r²SCAN+D3(BJ) predicts that Si substituting for S (4-fold site) in Bi2OS2 [Cmme] (1 in 12) (remark: doubtful: the moment doesn't fit the electron count, so bands are partly filled on this k-mesh) has a computed gap between filled and empty levels of 0.000 eV. PET-OMat-S (machine-learned potential) predicts that the (0001) facet of rhombohedral Fe3Ni [R-3m, No. 166] (4.8 Å slab) has a surface energy of 2.50 J/m2. GGA-PBEsol gives Ca2VO4 [Pbam] (remark: doubtful: the gap is so narrow that the bands may be inverted) a mean electron mass of 3.98 m_e. HSE03 gives the (1 0 0) facet of tetragonal URh2Ge2 [P4/nmm, No. 129] (6.2 Å slab) (remark: not the ground state; doubtful: the cell's symmetry or starting geometry may have kept it from a lower structure) a net moment of 0.61 μB/atom.